OH-terminated amorphous SiO2 (4.1 OH nm⁻²), reaction [C2H2N3]* + MoO2Cl2 → Cl* + [C2H2N3]MoO2Cl at a full inhibitor layer of 1,2,4-triazole (bound by triazole + OH* → C2H2N3* + H2O; 3.4 per nm²), 1.45 nm² slab cell, gas phase at 10 Pa
functional: transition-state theory on ωB97M-V//r2SCAN+rVV10
remark: not checked against measurements; from a constrained structure, not a true saddle; one patch of a glass that a learned potential made; the slab has a lower form; with estimated vibrations
Arrhenius parameter E_a for the rate constant from the adsorbed state at 400 °C: 1.80 eV
log10[k(400 °C)/s⁻¹] for the adsorbed precursor state reacting: -0.2
log10 of the back-reaction rate constant in s⁻¹ at 400 °C: 5.3
decadic logarithm of the reaction probability per incident molecule at 400 °C: -10.7

amorphous Si3N4 with 4.3 NH2 and 4.3 NH per nm², carrying the product of N-H* + Mo(NtBu)2(NMe2)2 → N-Mo(NtBu)2(NMe2)* + HNMe2, reaction Mo(NtBu)2(NMe2)* + H2 → MoH(NtBu)2* + HNMe2, 2.33 nm² slab cell, gas phase at 10 Pa
functional: transition-state theory on optB88-vdW//r2SCAN+rVV10
remark: not checked against measurements; its edge-sharing tetrahedra may be unusually reactive; one patch of a glass that a learned potential made; the adsorbed and transition states count from slightly different forms of the surface; the reference surface relaxed to a lower form; the slab has a lower form
Arrhenius parameter E_a for the rate constant from the adsorbed state at 250 °C: 1.44 eV
log10[k(250 °C)/s⁻¹] for the adsorbed precursor state reacting: -3.8

bare (110) face of tungsten, reaction TaCl5 → TaCl4* + Cl* at a full inhibitor layer of butanethiol (bound by BuSH → C4H9* + S* + ½ H2; 2.7 per nm²), less one molecule per cell,, 1.48 nm² slab cell, gas phase at 10 Pa
functional: transition-state theory on optB88-vdW//r2SCAN+rVV10
remark: not checked against measurements; an unconfirmed saddle; the inhibitors move aside, over an unknown barrier; with estimated vibrations
Arrhenius parameter E_a for the rate constant from the adsorbed state at 400 °C: 0.44 eV
log10[k(400 °C)/s⁻¹] for the adsorbed precursor state reacting: 9.9
log10 of the back-reaction rate constant in s⁻¹ at 400 °C: 12.2
log10(r_fwd / s⁻¹) per site at 400 °C, reverse reaction neglected: 4.0

bare (0001) face of ruthenium, reaction MoCl5 → MoCl5* (between the inhibitors) at a full inhibitor layer of butanethiol (bound by BuSH → C4H9S* + ½ H2; 5.7 per nm²), less one molecule per cell,, 1.57 nm² slab cell, gas phase at 10 Pa
functional: transition-state theory on optB88-vdW//r2SCAN+rVV10
remark: not checked against measurements; from a constrained structure, not a true saddle; the adsorbed precursor is ionized, so this holds only at about one per cell; the inhibitors move aside, over an unknown barrier; the top may be a constrained point on the way into the layer; with estimated vibrations
Arrhenius parameter E_a for the rate constant from the adsorbed state at 400 °C: 0.41 eV
log10[k(400 °C)/s⁻¹] for the adsorbed precursor state reacting: 9.1